crystal  symmetry  case  functional  surface energy [J/m2]
Sc4ZnS2  Cmcm  (130) surface  DFT (r2SCAN)  0.95